Computed values

Within r²SCAN+U, CoMgSrF₆(101̄2) surface in P3̄1c (outermost layer 2 F, subsurface 2 F and MgCo, from the bulk band edges) is found to have an ionization energy of 6.68 eV. Within r²SCAN+rVV10 with HSE06 band edges, Cl on Se's site in AgInP2Se6 in P-31c is found to have a transition level above valence band (+1/-1) of 0.85 eV and a transition level below conduction band (+1/-1) of 0.60 eV.